When IrAsS (space group Pmn21) is calculated with WC (remark: doubtful: it includes the strain energy of another functional's geometry), the formation energy is -0.60 eV/atom.
We ran r²SCAN on CuFe6Ni7 (space group P4/mmm) (at 1.5 GPa) and found that its volume is 11.1 Å³/atom.
We ran TASK on Ba2TlSbO6 (space group Fm-3m) (under biaxial strain of -3% in the (001) plane) and found that its theoretical smallest direct gap is 1.158 eV.
When C10H8N2S (space group P-1) (external pressure of 3 GPa) is calculated with HSE06+D3(BJ), the electron effective mass is 2.33 m_e.
When BaCu3O4 (space group Cmmm) (-2.25% strain along [100], no Poisson relaxation) is calculated with r²SCAN (remark: doubtful: the run may have ended in a false, metastable or unconverged electronic or spin state), the magnetic moment is 0.00 μB/atom.
When MgTa4InC2 (space group P-6m2) is calculated with HSE06, the density of states within about 0.2 eV of the Fermi level is 0.303 states/eV per atom.
When MgZnGe (space group P63/mmc) is calculated with PET-OMAD-S (machine-learned potential), the lowest optical phonon at the zone centre (negative if imaginary) is -94.46 cm⁻¹.
When Ti2OF5 (space group Imm2) is calculated with PBEsol+U, the density of states within about 0.2 eV of the Fermi level is 0.357 states/eV per atom, the spin polarisation near the Fermi level is 100 % and the largest spin moment on one atom is 0.527 μB.